At the SevenNet-l3i5 (machine-learned potential) level, Ca₂Sb₂O₂Se₃ (C2/m) shows a volume of 23.1 Å³/atom.

At the HSE12s level, a (110)-oriented surface of CoFe (Pm3̄m) (film 7.9 angstroms in thickness) (remark: doubtful: it includes the strain energy of another functional's geometry) shows a surface energy of 2.59 J/m2.

At the HSE06 level, a neutral Se vacancy in Cd2HgSeTe2 (C2) (24-atom cell) shows a computed gap between filled and empty levels of 0.000 eV.

According to rMS-RPBEl, the neutral Pt vacancy (VPt) (4-fold site) in Ba₂Pt₃AuGa₄ (P4̄m2) (pure-element reservoirs, 30-atom supercell) (remark: doubtful: it includes the strain energy of another functional's geometry) has a formation energy of 1.20 eV.